DFT results

Calculations on ZrEuO2Cl2 (space group P4mm, #99) with PBEsol yield an enthalpy of formation of -2.8 eV/atom.